When ZnAl8As6Se4 (space group C222) is calculated with r²SCAN+rVV10, the modulus of rigidity is 37 GPa and the elastic modulus is 92 GPa.
When GeTeSe (space group Cc) is calculated with r²SCAN+rVV10, the modulus of rigidity is 11 GPa and the elastic modulus is 28 GPa.